Computed values

Within r²SCAN, CaF2-type nickel disilicide is found to have a formation energy of -0.35 eV/atom. In experiments on it, the formation enthalpy is -86.5 kJ/mol, or -0.299 eV/atom (298 K).
Within GGA-PBE, NaBiTi$_{2}$O$_{6}$ (sodium bismuth titanate) (R3) (remark: doubtful: it includes the strain energy of another functional's geometry) is found to have a formation energy of -2.40 eV/atom.